We ran LAK on r2SCAN geometries on an O atom (bonded to 2 In and 1 Ga; 3.08 Å from the defect) at interstitial H (charge +1; as a hydroxyl; nearest metals Zn at 2.5 Å, In at 2.6 Å, Ga at 3.0 Å, In at 3.0 Å and In at 3.2 Å) in InGaZnO4 in the amorphous state (remark: such values missed their lab check; a learned potential made the glass; includes a lasting rearrangement of the glass) and found that its ¹⁷O quadrupole coupling constant (C_Q) is 4.20 MHz.